First-principles data

compound  case  method  remark  E(+2/+1) − E_V, with E_V of amorphous InGaZnO4 [eV]
oxygen vacancy near the a-SiO2/a-InGaZnO4 interface (model 2)  d_int = 0.5 Å (in a-SiO2, from interface #2)  TASK  one site in one model; one charge is only metastable; includes a wider rearrangement of the stack; the same calculation in HSE06 missed its lab check  2.55